DFT results

Cd2Zn3S4Se in Cm, monoclinic, neutral Cd vacancy defect (Vac_Cd) (site 2 of 2), cell size N_atoms = 30
functional: PBE
mean outward displacement of first-shell atoms from the defect site: -0.174 Å
largest host-atom relaxation distance: 0.188 Å

Mg2SiO4 in Pbam, orthorhombic, neutral Si vacancy defect (Vac_Si), cell size N_atoms = 28
functional: PBEsol
mean outward displacement of first-shell atoms from the defect site: 0.251 Å
largest host-atom relaxation distance: 0.296 Å

Co3NiSi8 in Pmmm, orthorhombic, neutral Co vacancy defect (Vac_Co) (site 1 of 2), cell size N_atoms = 24
functional: PBE
mean outward displacement of first-shell atoms from the defect site: -0.076 Å
largest host-atom relaxation distance: 0.114 Å

Ga4AlPSb4 in Cm, monoclinic, neutral Sb vacancy defect (Vac_Sb) (site 3 of 4), cell size N_atoms = 30
functional: PBE
mean outward displacement of first-shell atoms from the defect site: -0.158 Å
largest host-atom relaxation distance: 0.774 Å

In8TeSeS6 in Cm, monoclinic, neutral Se on the S site (Se_S) (site 4 of 4), cell size N_atoms = 32
functional: PBE
mean outward displacement of first-shell atoms from the defect site: 0.062 Å
largest host-atom relaxation distance: 0.120 Å

LiAg2 in P-3m1, neutral Li-on-Ag antisite, 27-atom cell
functional: PBE
mean outward displacement of first-shell atoms from the defect site: -0.009 Å
largest host-atom relaxation distance: 0.029 Å

MgZnSSe in P3m1, trigonal, neutral Se vacancy defect (Vac_Se) (site 4 of 4), cell size N_atoms = 48
functional: PBE
mean outward displacement of first-shell atoms from the defect site: -0.128 Å
largest host-atom relaxation distance: 0.958 Å

GaAl2N3 in P63mc, neutral N vacancy (next to 1 Al and 3 Ga), 48-atom cell
functional: PBE
mean outward displacement of first-shell atoms from the defect site: -0.066 Å
largest host-atom relaxation distance: 0.090 Å